Simulation summary

| Formula | Space group | System | Functional | Remark | Result | observed |
|---|---|---|---|---|---|---|
| C9H3Cl2NO2S | C2/c | at a pressure of 3 GPa | HSE06+D3 | - | computed Eg^dir 3.673 eV | - |
| NbIr3Al2 | P4/mmm | - | PET-MAD-S 1.6 (machine-learned potential) | without LO-TO splitting | highest phonon wavenumber at q = 0 (without LO–TO splitting) 406 cm⁻¹ | - |
| 2H-aluminum phosphide | - | -0.75% equibiaxial strain in (0001) | GGA-PBEsol | - | a-axis lattice constant 3.830 angstrom; lattice constant c 6.362 angstrom; density ρ 2.381 g/cm3; average distance from each atom to its closest neighbor 2.355 angstrom; minimum distance from P to its nearest neighbors 2.355 angstrom; maximum first-shell P–neighbour separation r_max 2.373 angstrom | unstrained AlP (cubic, F-43m): density = 2.4 g/cm³ (300 K) |
| TaNbSe5 | P4/nmm | - | DFT-LDA | - | volume per atom 28.0 Å³/atom | - |